{"compound": "Ba2MgAs2(100)", "space_group": "Cmc21", "system": "t_film = 6.8 Å", "method": "HSE12s", "ionization energy [eV]": 3.40}
{"compound": "ordered Ga0.25Al0.75P0.5As0.5(11-20)", "space_group": "P3m1", "system": "t_film = 9.8 Å", "method": "hybrid DFT (HSE06)", "ionization energy [eV]": 5.87}